Computed values

TiCoSi in Pnma, -2.4% biaxial strain in the (001) plane by r²SCAN → longest distance from Co to its first shell of neighbours 2.340 Å, strain normal to the (001) plane 2.037 %